DFT results

HSE06 run on c-BN, interstitial H finished: d_min(H–N), q = +1 = 1.02 Å, d_min(H–N), q = 0 = 1.05 Å, d_min(H–B), q = -1 = 1.18 Å
PBEsol on rescaled r²SCAN geometries run on Co (Fm-3m), Mn-Mn pair (Mn on Co's site), 108-site supercell, 4.31 Å apart, on lattice sites 4.30 Å apart, sharing 2 host neighbours, parallel moments (remark: the same calculation in r2SCAN missed its lab check on indium's pairs in Cu and Ag) finished: binding energy (positive for attraction) = -0.026 eV
r²SCAN+rVV10//rev-vdW-DF2 run on Si-terminated TiSi(210) (lattice constants b < c < a) with adsorbed CH3CH2CH2CH (remark: the same calculation in rev-vdW-DF2 missed its lab check) finished: E_f (vs. CH4(g), H2(g)) = 2.43 eV
LAK on r²SCAN geometries run on amorphous In2O3, In atom (bonded to 6 O; 3.94 Å from the defect) at an O vacancy (charge 0; the missing O was bonded to 4 In; nearest metals In at 1.8 Å, In at 2.0 Å, In at 2.6 Å, In at 3.0 Å and In at 3.7 Å) (remark: such values missed their lab check, which had only other elements; a learned potential made the glass; it may ionize in a larger cell) finished: C_Q(¹¹⁵In) = -172 MHz
a collision-limit estimate on CCSD(T)//PBE0-D3(BJ) run on gas-phase reaction TaF(OH)4 → Ta(OH)4 + F (remark: not checked against measurements) finished: log10 k∞ (s⁻¹), upper bound, 200 °C = -48.7, log10 k∞ (s⁻¹), upper bound, 300 °C = -37.0, log10 k∞ (s⁻¹), upper bound, 400 °C = -28.7
ωB97M-V//ωB97X-D3(BJ) run on the gas-phase dissociation InCl2(OtBu)⁺ → InCl(OtBu)⁺ + Cl (remark: not checked against measurements; the ion is at best metastable) finished: ΔE of dissociation at 0 K = 1.99 eV
BEEF-vdW on rescaled rev-vdW-DF2 geometries run on Cl in place of one Si atom 4.5 Å below the Mo/Si-terminated tetragonal MoSi2(110) surface (remark: the same calculation in rev-vdW-DF2 missed its lab check on pure metals) finished: substitutional formation energy E_f (μ_Cl from gaseous HCl minus 1/2 H2, μ_Si from bulk solid Si) = 4.24 eV
rev-vdW-DF2 run on Ru(CH3C(CH2)CH3)Cl3 on Al-terminated RuAl(100) (remark: this method missed its lab check) finished: ΔEf [Ru(s), CH4(g), HCl(g), H2(g) reference] = -1.49 eV
HSE06 run on quartz (SiO2) (P3221), pair made of a missing Si atom and a C substitutional on Si, charge -3, spin 1/2, about C1 symmetry, nucleus: O with 2 Si at 1.59 to 1.64 Å, 4.84 Å from the atom with the most spin (remark: HSE06, which gave the structure, may spread the hole too far) finished: integrated p spin density inside the atomic PAW sphere = 0.011 electrons
PBEsol run on (Zn, Hf)-codoped w-AlN with Zn on 8.33% and Hf on 8.33% of cation sites, (0001) film, -3% epitaxial strain, one Al40Zn4Hf4N48 SQS supercell, single-domain state (remark: not checked against measurements) finished: elastic stiffness coefficient c11 (Voigt notation) = 379 GPa, elastic stiffness coefficient c12 (Voigt notation) = 175 GPa, elastic stiffness coefficient c13 (Voigt notation) = 124 GPa, elastic stiffness coefficient c33 (Voigt notation) = 374 GPa, elastic stiffness coefficient c44 (Voigt notation) = 81 GPa
PBE0-D3(BJ)//ωB97X-D3(BJ) run on the gas-phase dissociative electron attachment e⁻ + BH2(NH2) → BH(NH2) + H⁻ (remark: not checked against measurements) finished: thermochemical onset at 0 K = 3.75 eV
optB88-vdW//r²SCAN+rVV10 run on pristine (100) surface of TiN, reaction Ru(tmm)(CO)3 → Ru(tmm)(CO)2* + CO* (Ru(tmm)(CO)3 = tricarbonyl(trimethylenemethane)ruthenium) at a full inhibitor layer of 1,2,4-triazole (bound by triazole → C2H2N3* + ½ H2; 5.6 per nm²), less one molecule per cell,, A = 1.78 nm² per cell (remark: not checked against measurements; a higher saddle may lie on the way; an unconfirmed saddle; its electronic state is in doubt) finished: apparent activation energy relative to the separated reactants = 0.82 eV, activation barrier relative to the adsorbed state = 1.84 eV, increase in TS energy caused by the inhibitor, relative to the uninhibited surface, each at its best site = 1.39 eV